Calculated properties

Formula & Symmetry & System & experimental value & Functional & Computed band gap E$_g$ [eV] \\
\hline
ScPtF$_6$ & P$\bar{1}$, No. 2 & - & - & hybrid DFT (HSE06) & 0.0 \\
In$_2$Al$_2$NAs$_3$ & P3m1, No. 156 & in the In$_2$Al$_2$NP$_3$ lattice & - & hybrid DFT (HSE06) & 0.0 \\
Sc$_3$In$_3$GaN$_7$ & R3m, No. 160 & under biaxial strain of +1% in the (0001) plane, other dimensions fixed & - & HSE03 & 1.5 \\
Al2Se3 & Cc & - & band gap 3.1 eV (α, monoclinic) & hybrid DFT (HSE06) & 2.9 \\